DFT results

crystal; case; method; remark; result
Si(111) surface with every top-layer atom capped by a single H; recoil ejection of SiH from the surface, kick 25° from the outward normal at a random open azimuth to the group SiH as a whole, which has 3 Si-Si bonds to the surface and whose Si lies 1.50 Å below the highest atom, 1.15 nm² cell at 0 K; HSE06 on r²SCAN geometries; the same calculation in r2SCAN missed its lab check on differences between elements' cohesive energies; energy to remove a neutral SiH fragment to infinity without any relaxation 7.10 eV
initially bare TiN(100), then modified (N replaced by O: 8.4 per nm²); recoil ejection of Ti from the surface, kick along the outward normal to the Ti atom, which has 2 Ti-N and 3 Ti-O bonds to the surface and lies 0.36 Å below the highest atom, 0.71 nm² cell at 0 K; PBEsol on r²SCAN geometries; "not checked against measurements; the free atom's calculated spin isn't the real one's"; energy cost of removing a neutral titanium atom with all atomic positions fixed 8.44 eV
α-cristobalite SiO2(101) with 2.4 OSiMe3 and 2.4 OH per nm²; recoil ejection of CH3 from the surface, CH3 recoiling as a unit along the outward normal, bound to the surface by 1 C–Si bond, its C initially 1.00 Å below the uppermost atom, 1.63 nm² supercell at 0 K; r²SCAN+rVV10 on r²SCAN geometries; not checked against measurements; energy to remove a neutral CH3 fragment to infinity without any relaxation 4.36 eV
initially clean Cu(111) with 9.1 F atoms added per nm²; recoil ejection of CuF from the surface, kick along the outward normal to the group CuF as a whole with ligands that it shared with its neighbours, which has 9 Cu-Cu, 1 Cu-F and 2 F-Cu bonds to the surface and whose Cu lies 1.33 Å below the highest atom, 0.66 nm² cell at 0 K; PBEsol on r²SCAN geometries; the same calculation in r2SCAN missed its lab check on differences between elements' cohesive energies; energy to remove a neutral CuF fragment to infinity without any relaxation 4.97 eV
initially clean Mo(110) with 3.6 Cl atoms added per nm²; recoil ejection of Cl from the surface, outermost Cl atom with 3 Cl-Mo bonds to the surface, recoil along the outward surface normal, 0.84 nm² cell, 0 K; r2SCAN meta-GGA; this method missed its lab check on differences between elements' cohesive energies; energy cost of removing a neutral chlorine atom with all atomic positions fixed 4.47 eV
bare β-Si3N4(10-10); recoil ejection of N from the surface, outermost N atom with 2 N-Si bonds to the surface, recoil along the outward surface normal, 1.32 nm² cell, 0 K; PBEsol on r²SCAN geometries; not checked against measurements; energy cost of removing a neutral nitrogen atom with all atomic positions fixed 8.28 eV
hydrogen-terminated Si0.5Ge0.5 (100)-(2×1) with singly capped dimer atoms, modified by adding 0.8 × 10¹⁴ cm⁻² of HCl; recoil ejection of GeH2 from the surface, kick along the outward normal to the group GeH2 as a whole, which has 1 Ge-Si and 1 Ge-Ge bonds to the surface and whose Ge lies 1.76 Å below the highest atom, 1.22 nm² cell at 0 K; HSE06 on r²SCAN geometries; not checked against measurements; energy to remove a neutral GeH2 fragment to infinity without any relaxation 4.34 eV
fluorinated α-Al2O3(0001), with 15.3 bridging F per nm²; recoil ejection of AlF from the surface, kick along the outward normal to the group AlF as a whole with ligands that it shared with its neighbours, which has 3 Al-O, 2 Al-F and 1 F-Al bonds to the surface and whose Al lies 0.84 Å below the highest atom, 1.37 nm² cell at 0 K; RPBE on r²SCAN geometries; not checked against measurements; energy to remove a neutral AlF fragment to infinity without any relaxation 11.33 eV
pristine (10-10) facet of AlN; recoil ejection of N from the surface, N recoil perpendicular to and away from the surface, site 0.84 Å below the outermost atom, 4 N–Al surface bonds, cell area 0.93 nm², 0 K; r²SCAN+rVV10 on r²SCAN geometries; not checked against measurements; energy cost of removing a neutral nitrogen atom with all atomic positions fixed 10.24 eV
single layer of MoS2; recoil ejection of S from the surface, outermost S atom with 3 S-Mo bonds to the surface, recoil along the outward surface normal, 1.40 nm² cell, 0 K; HSE06 on r²SCAN geometries; not checked against measurements; energy cost of removing a neutral sulfur atom with all atomic positions fixed 6.08 eV
Ge(110) surface with every top-layer atom capped by a single H; recoil ejection of GeH from the surface, outward momentum normal to the surface imparted to the entire GeH moiety, attached via 3 Ge–Ge bonds with its Ge lying 1.26 Å beneath the topmost atom, 1.36 nm² simulation cell, 0 K; RPBE on r²SCAN geometries; the same calculation in r2SCAN missed its lab check on differences between elements' cohesive energies; energy to remove a neutral GeH fragment to infinity without any relaxation 5.09 eV
bare Al(111); recoil ejection of Al from the surface, kick along the outward normal to the Al atom, which has 9 Al-Al bonds to the surface and is outermost, 0.83 nm² cell at 0 K; r²SCAN+rVV10 on r²SCAN geometries; the same calculation in r2SCAN missed its lab check on differences between elements' cohesive energies; energy cost of removing a neutral aluminum atom with all atomic positions fixed 4.36 eV